Calculated properties

Task: estimate the DFT (LDA) result for Y4CNS2 (#10) ((001) biaxial strain, ε = +0.8%).
Answer: density of states within about 0.2 eV of the Fermi energy 0.222 states/eV per atom

Q: What does TPSS give for MgLaIrGe2 (I-4m2) (+3.6% uniaxial strain along [001])?
A: The density of states within about 0.2 eV of the Fermi energy is 0.474 states/eV per atom, the strain energy is 10.08 meV/atom and the uniaxial tensile stress (negative in compression) is 4.516 GPa.

Q: What does DFT-HSE06 give for Ni2In3Bi (Fmm2)?
A: The density of states within about 0.2 eV of the Fermi energy is 0.359 states/eV per atom.

Task: estimate the DFT-r2SCAN result for CrRh4 (#87) ((001) biaxial strain, ε = -2%).
Answer: density of states within about 0.2 eV of the Fermi energy 0.919 states/eV per atom, spin polarization ratio near the Fermi energy 27.63 %, largest single-site spin moment (m_max) 2.830 μ_B, strain energy 14.09 meV/atom and mean in-plane stress (negative in compression) -8.298 GPa

Q: What does DFT-HSE06 give for LaYFe2CSi2 (#8) (+2.4% [010] uniaxial strain, lateral dimensions fixed)?
A: The density of states within about 0.2 eV of the Fermi energy is 0.274 states/eV per atom, the strain energy is 7.942 meV/atom and the uniaxial tensile stress (negative in compression) is 6.380 GPa.

Task: estimate the DFT-r2SCAN result for HfNiAl (#189) (ε_[1-100] = -3.6%, uniaxial).
Answer: density of states within about 0.2 eV of the Fermi energy 0.460 states/eV per atom and uniaxial tensile stress (negative in compression) -3.179 GPa

Task: estimate the DFT-r2SCAN result for Nb2Co3Al3 (#99) (ε_[110] = +2.25%, uniaxial).
Answer: density of states within about 0.2 eV of the Fermi energy 0.671 states/eV per atom, strain energy 5.377 meV/atom and uniaxial tensile stress (negative in compression) 5.715 GPa

Task: estimate the DFT-HSE06 result for Pd2PtC2 (#5) ((010) biaxial strain, ε = -1.5%).
Answer: density of states within about 0.2 eV of the Fermi energy 0.296 states/eV per atom, strain energy 3.159 meV/atom and mean in-plane stress (negative in compression) -2.936 GPa

Task: estimate the DFT-r2SCAN result for Mn2Co3Al (Cmmm).
Answer: density of states within about 0.2 eV of the Fermi energy 0.440 states/eV per atom, spin polarization ratio near the Fermi energy 57.26 % and largest single-site spin moment (m_max) 3.033 μ_B

Q: What does DFT-PBEsol give for Ni3AuSn3 (#8)?
A: The density of states within about 0.2 eV of the Fermi energy is 0.490 states/eV per atom.

Q: What does DFT-HSE06 give for Co3AgCu4 (Cm) (+2.25% shear strain between [100] and [010]) (remark: doubtful: the cells may be in different spin or electronic states, so their differences needn't come from the stated change)?
A: The density of states within about 0.2 eV of the Fermi energy is 0.300 states/eV per atom, the spin polarization ratio near the Fermi energy is -22.01 % and the largest single-site spin moment (m_max) is 2.087 μ_B.

Q: What does PBEsol+SOC give for Fe2MnNi (#225) (fixed Fe2MnPt cell)?
A: The density of states within about 0.2 eV of the Fermi energy is 1.243 states/eV per atom, the largest single-site spin moment (m_max) is 2.917 μ_B and the largest magnitude of the atomic orbital moment μ_L is 0.086 μ_B.

Q: What does MS-PBEl give for Re7Fe (#225) (fixed Mn7Fe cell)?
A: The density of states within about 0.2 eV of the Fermi energy is 0.576 states/eV per atom and the largest single-site spin moment (m_max) is 0.000 μ_B.

Task: estimate the DFT (LDA) result for Zr2HgGa (#123) (fixed Zr2HgAl cell).
Answer: density of states within about 0.2 eV of the Fermi energy 0.741 states/eV per atom and Fermi velocity averaged over the Fermi surface 4.014 10⁵ m/s

Task: estimate the PBEsol+D3(BJ)+SOC result for IrB (#63).
Answer: density of states within about 0.2 eV of the Fermi energy 0.118 states/eV per atom

Task: estimate the HISS result for Ag2AuSb4 (#12) ((001) biaxial strain, ε = -0.5%).
Answer: density of states within about 0.2 eV of the Fermi energy 0.428 states/eV per atom

Task: estimate the DFT (LDA) result for Cs2NaZnF6 (#225) (remark: doubtful: the average over energy may be far from the value at the Fermi level itself, and can even change the other way).
Answer: density of states within about 0.2 eV of the Fermi energy 0.960 states/eV per atom

Task: estimate the SOGGA11 result for Ba2IrZnSe6 (Fm-3m).
Answer: density of states within about 0.2 eV of the Fermi energy 1.438 states/eV per atom

Task: estimate the optB88-vdW result for Zr3TiNb2Ge4 (#38) ([001], [010] shear strain component = +4.5%).
Answer: density of states within about 0.2 eV of the Fermi energy 0.493 states/eV per atom

Q: What does DFT-PBEsol give for MnFe2Pb3 (#65)?
A: The density of states within about 0.2 eV of the Fermi energy is 0.744 states/eV per atom, the spin polarization ratio near the Fermi energy is 8.28 %, the Hill-averaged shear modulus G_H is 45.61 GPa, the Hill-averaged Young's modulus is 115.2 GPa, the largest single-site spin moment (m_max) is 2.785 μ_B and the Poisson's ratio from the Hill-averaged bulk and shear moduli is 0.263.

Task: estimate the LAK result for CrB-type VB.
Answer: density of states within about 0.2 eV of the Fermi energy 0.283 states/eV per atom and Fermi velocity averaged over the Fermi surface 4.175 10⁵ m/s

Q: What does BEEF-vdW give for Mn3Fe3PtCo (P4mm) (remark: doubtful)?
A: The density of states within about 0.2 eV of the Fermi energy is 1.247 states/eV per atom, the spin polarization ratio near the Fermi energy is -10.53 % and the largest single-site spin moment (m_max) is 2.207 μ_B.

Task: estimate the r2SCAN+SOC result for rock-salt LaS (#225).
Answer: density of states within about 0.2 eV of the Fermi energy 0.527 states/eV per atom

Q: What does DFT-PBEsol give for Mg2Y3Sn (P-3m1) (-2.4% biaxial strain in the (0001) plane)?
A: The density of states within about 0.2 eV of the Fermi energy is 0.748 states/eV per atom, the strain energy is 13.74 meV/atom and the mean in-plane stress (negative in compression) is -3.684 GPa.